Within r2SCAN+rVV10, Pm3̄m RuAl(110) covered by P6/mmm ScB₂(101̄1) is found to have a work of separation of 3.89 J/m², a shortest distance across of 2.11 Å and a contact potential of -0.991 eV.
P63/mmc Mg(0001) on F-43m CdTe(110) was studied in r2SCAN+rVV10 (remark: this method failed a lab check: work of separation), where its work of separation equals 0.544 J/m².
P2₁/c HfO₂(111̄) covered by Fm3̄m BaSe(100) was studied in r2SCAN+rVV10, where its work of separation equals 0.639 J/m², its shortest distance across equals 2.62 Å and its interface dipole equals -0.796 eV.
Within r2SCAN+rVV10, P3̄m1 PtSe₂(0001) covered by P4₂/mnm TaO₂(100) is found to have a work of separation of 0.254 J/m², a shortest distance across of 2.96 Å and a contact potential of -0.357 eV.
Fm-3m Au(111) on I41/amd TiO2(101), fit 2 was studied in r2SCAN+rVV10 (remark: this method failed a lab check: work of separation), where its work of separation equals 0.559 J/m².
Within r2SCAN+rVV10, P4/nmm LaCuOS(102) covered by I4̄2d AgAlTe₂(101), lattice match 2 is found to have a work of separation of 0.547 J/m², a shortest distance across of 1.73 Å and an interface dipole of 0.585 eV.
Within r2SCAN+rVV10, Fddd TiSi₂(111) covered by P6₃/mmc Pt₂B(0001) is found to have a work of separation of 3.38 J/m², a shortest distance across of 2.27 Å and a contact potential of 0.838 eV.
Within r2SCAN+rVV10, Fm3̄m CaTe(100) covered by P2₁2₁2₁ Ag₂SiO₃(001) is found to have a work of separation of 1.41 J/m², a shortest distance across of 2.10 Å and an interface dipole of 0.280 eV.
Within r2SCAN+rVV10, P4₂/mnm SnO₂(100) covered by Pm3̄m ScF₃(110) is found to have a work of separation of 1.37 J/m², a shortest distance across of 2.03 Å and an interface dipole of 1.33 eV.
Within r2SCAN+rVV10, Pnma Cr₃C₂(001) covered by Pm3̄m PdCu₃(110) is found to have a work of separation of 3.79 J/m², a shortest distance across of 2.20 Å and a contact potential of -0.311 eV.
Within r2SCAN+rVV10, Pn3̄m Cu₂O(111) covered by Fm3̄m K₂Te(111) is found to have a work of separation of 1.16 J/m², a shortest distance across of 2.45 Å and an interface dipole of -2.21 eV.
Within r2SCAN+rVV10, In(101) deposited on TaN-terminated Ta₂N(101̄1) is found to have a work of separation of 1.74 J/m², a work of adhesion (at most twice the metal's surface energy) of 1.03 J/m², a contact angle of 0 degrees and a spacing of 2.08 Å.
P63/mmc BN(0001) on Fm-3m Mg2Sn(110), fit 2 was studied in r2SCAN+rVV10, where its work of separation equals 0.231 J/m², its shortest distance across equals 4.00 Å and its interface dipole equals -0.139 eV.
Within r2SCAN+rVV10, R3̄m RbTbS₂(101̄4) covered by P6₃mc AlN(112̄0), lattice match 2 is found to have a work of separation of 0.848 J/m², a shortest distance across of 2.35 Å and an interface dipole of 1.04 eV.
Within r2SCAN+rVV10, Fm3̄m RbH(100) covered by I4/mmm Sr₂TiO₄(001) is found to have a work of separation of 0.296 J/m², a shortest distance across of 2.77 Å and an interface dipole of 0.414 eV.
Pm3̄m RbHgF₃(110) covered by R3̄m CdCN₂(011̄2) was studied in r2SCAN+rVV10, where its work of separation equals 0.841 J/m², its shortest distance across equals 2.09 Å and its interface dipole equals -0.242 eV.